Simulation summary

Hf-Ti-Pd compound HfTiPd [Pnma] by DFT (PBEsol) => N(E) within ~0.4 eV of EF 1.179 states/eV per atom
HfNi2B2 [I4/mmm] by v2-sregTM => N(E) within ~0.4 eV of EF 0.537 states/eV per atom
La2Ag3Cu2 [C2/m], neutral N interstitial, 28-atom cell by N12 => N(E) within ~0.4 eV of EF 0.616 states/eV per atom
Au6Ag [P4/mmm], Ni substituting for Au (12-fold site), 1 in 24 by rev-vdW-DF2 => N(E) within ~0.4 eV of EF 0.388 states/eV per atom
Ca2GaBi4 [I4/mmm], neutral Ga-on-Bi antisite, 28-atom cell by MS0 => N(E) within ~0.4 eV of EF 0.439 states/eV per atom
Ru7Co3 [P-6m2] by HSE06 hybrid DFT => N(E) within ~0.4 eV of EF 0.636 states/eV per atom, degree of spin polarisation around EF -1.20 %, maximum site-projected spin moment 2.276 μ_B
CaCoS2 [Pmmn] by r2SCAN meta-GGA => N(E) within ~0.4 eV of EF 0.432 states/eV per atom
La-Sn compound La4Sn3 [I-43d], v_Sn^× defect, 28-atom cell by HSE06 hybrid DFT => N(E) within ~0.4 eV of EF 0.671 states/eV per atom
AgCu2I4 [I-4], neutral Cu-on-Ag antisite, 35-atom cell by GFN1-xTB (tight binding) => N(E) within ~0.4 eV of EF 1.590 states/eV per atom
strontium platinum zinc antimonide (SrPt4ZnSb) [P-1], v_Pt^× defect (site 3 of 4), 42-atom cell by DFT (PBEsol) => N(E) within ~0.4 eV of EF 0.366 states/eV per atom
niobium oxide (NbO) [Pm-3m], H_O defect, 1 in 12 by r2SCAN meta-GGA => N(E) within ~0.4 eV of EF 0.351 states/eV per atom
Hf4AuGeC2 [Amm2] by DFT-LDA => N(E) within ~0.4 eV of EF 0.445 states/eV per atom
TaNbSn4 [I4/mcm], As substituting for Sn, 1 in 16 by r²SCAN-L => N(E) within ~0.4 eV of EF 0.549 states/eV per atom
FeIr4Al3 [P4/mmm], neutral Al vacancy (site 2 of 3), 32-atom cell by HSE06 hybrid DFT => N(E) within ~0.4 eV of EF 0.125 states/eV per atom, degree of spin polarisation around EF 29.42 %, total magnetization of the cell 17.9 μ_B, maximum site-projected spin moment 3.697 μ_B
Mn-Fe-Pt-Ni compound MnFe2PtNi2 [Pmmm], Ni_Mn^× defect, 36-atom cell by r2SCAN meta-GGA (remark: doubtful) => N(E) within ~0.4 eV of EF 0.618 states/eV per atom, degree of spin polarisation around EF 0.94 %, total magnetization of the cell 5.434 μ_B, maximum site-projected spin moment 3.817 μ_B
Ba-Sr-La-In compound Ba3Sr3La2In8 [I4/mmm] by DFT (PBEsol) => N(E) within ~0.4 eV of EF 0.689 states/eV per atom, Hill-averaged shear modulus GH 18.13 GPa, Hill-averaged Young's modulus 46.06 GPa, maximum phonon frequency at Γ (simulation cell) 131.8 1/cm, Poisson's ratio (Voigt–Reuss–Hill average) 0.271, longitudinal acoustic velocity (polycrystalline average) 3.133 km s⁻¹
magnesium scandium nitride (MgSc3N) [P1], v_Sc^× defect (site 1 of 6), 30-atom cell by HISS => N(E) within ~0.4 eV of EF 0.586 states/eV per atom
Ti4NbC3N2 [R-3m], vanadium dopant on a titanium site (site 1 of 2), 1 in 16 by r2SCAN meta-GGA => N(E) within ~0.4 eV of EF 0.320 states/eV per atom
barium strontium tin nitride (BaSr2SnN) [P2/m], Rb_Ba defect, 1 in 6 by HSE06 hybrid DFT => N(E) within ~0.4 eV of EF 0.788 states/eV per atom
CaMgLaAg [P4mm], neutral Ca vacancy, 32-atom cell by HSE06 hybrid DFT => N(E) within ~0.4 eV of EF 0.677 states/eV per atom
ordered Zr0.75Ti0.25Te2 [C2/m], v_Te^× defect (site 4 of 4), 24-atom cell by r²SCAN+rVV10 => N(E) within ~0.4 eV of EF 0.467 states/eV per atom
calcium molybdenum oxide (Ca6MoO8) [I4/mmm], In_Ca defect, 1 in 12 by PBEsol+U => N(E) within ~0.4 eV of EF 0.092 states/eV per atom, degree of spin polarisation around EF 44.53 %, total magnetization of the cell 3.969 μ_B, maximum site-projected spin moment 2.144 μ_B
iron gallium silicide (Fe3GaSi2) [P6/mmm], Co_Fe defect, 5.56% Co by r2SCAN meta-GGA => N(E) within ~0.4 eV of EF 0.472 states/eV per atom, degree of spin polarisation around EF -34.29 %, total magnetization of the cell 27.1 μ_B, maximum site-projected spin moment 1.832 μ_B
Cr-Zn compound CrZn6 [I4/mmm] by optPBE-vdW => N(E) within ~0.4 eV of EF 0.455 states/eV per atom, maximum site-projected spin moment 1.664 μ_B
TaWV2S8 [P-6m2], Cl substituting for S (site 4 of 4), 1 in 24 by rVV10 => N(E) within ~0.4 eV of EF 0.509 states/eV per atom, degree of spin polarisation around EF -20.94 %, total magnetization of the cell 4.929 μ_B, maximum site-projected spin moment 0.735 μ_B
Sc-Hf-Rh-Zn compound ScHfRhZn [F-43m], Ag_Rh defect, 1 in 8 by HISS => N(E) within ~0.4 eV of EF 0.390 states/eV per atom
Cd-Zr-Sc-Bi compound Cd4ZrSc3Bi4 [I-42m] by r2SCAN meta-GGA => N(E) within ~0.4 eV of EF 0.512 states/eV per atom, mixing energy relative to CdScBi and CdZrBi in the P4/nmm structure 16.98 meV per atom
manganese iron indium nitride (Mn2FeInN) [P4/mmm], v_Mn^× defect, 30-atom cell by HSE06 hybrid DFT => N(E) within ~0.4 eV of EF 0.289 states/eV per atom, degree of spin polarisation around EF -17.99 %, total magnetization of the cell 57.19 μ_B, maximum site-projected spin moment 3.689 μ_B
CdO [Fm-3m], neutral O interstitial, 32-atom cell by DFT-LDA (remark: doubtful: the average over energy may be far from the value at the Fermi level itself, and can even change the other way) => N(E) within ~0.4 eV of EF 0.269 states/eV per atom
Sr2Fe3O3S2 [Pbam], v_O^× defect (6-fold site), 40-atom cell by HSE06 hybrid DFT => N(E) within ~0.4 eV of EF 0.049 states/eV per atom, degree of spin polarisation around EF -98.42 %, total magnetization of the cell 46 μ_B, maximum site-projected spin moment 3.438 μ_B
tantalum molybdenum carbide (Ta3MoC2) [P3m1], Si_C defect (next to 3 Mo and 3 Ta), 1 in 8 by BEEF-vdW => N(E) within ~0.4 eV of EF 0.397 states/eV per atom
yttrium nickel palladium phosphide (Y2NiPd7P4) [C2/m], far pair by r²SCAN-L => N(E) within ~0.4 eV of EF 0.421 states/eV per atom